At the MACE-MPA-0 (machine-learned potential) level, LaBiO3 (space group C2/m) (remark: without LO-TO splitting) shows a highest zone-center phonon of 486 cm⁻¹.
At the LDA level, Pb2RuTaO6 (space group P4/mmm) (remark: doubtful; without LO-TO splitting) shows a highest zone-center phonon of 792 cm⁻¹.
At the r2SCAN+D3(BJ) level, C10H9NO2 (space group P21) (at 4 GPa) (remark: without LO-TO splitting) shows a highest zone-center phonon of 3252 cm⁻¹.
At the rVV10 level, VPtSe2Te2 (space group P-3m1) (remark: without LO-TO splitting) shows a highest zone-center phonon of 243 cm⁻¹.